{"formula": "CoIn₂Zr₆", "sg": "No. 189", "xc": "MS2", "density of states N(E) averaged over approximately E_F ± 0.4 eV [states/eV per atom]": 1.122}
{"formula": "CoIr₄Si₃Y₂", "sg": "No. 115", "case": "Ni-on-Ir substitution (site 1 of 3), 1 out of 16", "xc": "r2SCAN+rVV10", "density of states N(E) averaged over approximately E_F ± 0.4 eV [states/eV per atom]": 0.479, "spin polarization around the Fermi energy [%]": -1.87, "total spin magnetic moment of the cell [μB]": 7.649, "largest atomic spin magnetic moment [μB]": 2.001}
{"formula": "Ni₄UZn", "sg": "No. 216", "xc": "LDA+SOC", "density of states N(E) averaged over approximately E_F ± 0.4 eV [states/eV per atom]": 1.285}
{"formula": "AlBa₂In₄Mg₃", "sg": "No. 115", "case": "Pb-on-In substitution (site 3 of 3), 1 out of 16", "xc": "HSE03", "density of states N(E) averaged over approximately E_F ± 0.4 eV [states/eV per atom]": 0.380}
{"formula": "La3ZnO6", "sg": "Cmc21", "xc": "HSE06", "density of states N(E) averaged over approximately E_F ± 0.4 eV [states/eV per atom]": 0.675}
{"formula": "HfIrCu4", "sg": "F-43m", "xc": "HSE06", "density of states N(E) averaged over approximately E_F ± 0.4 eV [states/eV per atom]": 0.517}
{"formula": "Ge₃Y₅", "sg": "No. 193", "case": "Au-on-Ge substitution, 1 out of 12", "xc": "HSE12s", "density of states N(E) averaged over approximately E_F ± 0.4 eV [states/eV per atom]": 0.511}
{"formula": "Sc3AsTe2", "sg": "C2/c", "xc": "r2SCAN", "density of states N(E) averaged over approximately E_F ± 0.4 eV [states/eV per atom]": 0.544}
{"formula": "TiIrPt2", "sg": "P4/mmm", "case": "neutral Ti-on-Pt antisite, 32-atom cell", "xc": "r2SCAN-L", "density of states N(E) averaged over approximately E_F ± 0.4 eV [states/eV per atom]": 0.544}
{"formula": "Pt₂ScZn", "sg": "No. 139", "xc": "OFR2", "density of states N(E) averaged over approximately E_F ± 0.4 eV [states/eV per atom]": 0.316}
{"formula": "Ni₄Sb₃SnSr₂", "sg": "No. 115", "case": "neutral Ni-on-Sb antisite defect (4-fold site), periodic cell with 30 atoms", "xc": "r2SCAN", "density of states N(E) averaged over approximately E_F ± 0.4 eV [states/eV per atom]": 0.658}
{"formula": "CrB4", "sg": "Immm", "xc": "rSCAN", "density of states N(E) averaged over approximately E_F ± 0.4 eV [states/eV per atom]": 0.128}